{"compound": "C10H6Ga2F4N4", "space_group": "C2/m, #12", "system": "uniaxial [001] strain of +1.5%", "method": "r²SCAN+rVV10", "mean electron mass [m_e]": 3.04}
{"compound": "Fe3Co2Ni7", "space_group": "C2, #5", "method": "mBEEF", "density of states within about 0.4 eV of the Fermi level [states/eV per atom]": 0.522, "spin polarisation near the Fermi level [%]": -46.61, "largest spin moment on one atom [μB]": 3.056}